Calculated properties

Compound, System, Theory, Remark, TS Ir···O distance (bond cleavage) [Å], Length of the forming C-O bond in the transition state [Å], "abs(ν_imag) at the TS, rigid slab [1/cm]", Bader charge on the adsorbate in the transition state (net) [e], Change in forward activation energy on including zero-point energy [eV]
reaction Ir(acac)(CO)2* + O* → Ir(CO)2* + CH3C(O)2CHC(CH3)O* on Ir(111) precovered with 7.4 O per nm², "1.61 nm² cell, acac: acetylacetonate", rev-vdW-DF2, "the barrier may be far too high, as the path may not begin at the reactant's lowest pose; the barrier may be too low, as DFT didn't follow the whole path; DFT didn't follow the whole path", 2.33, 1.42, 46, -0.86, -0.06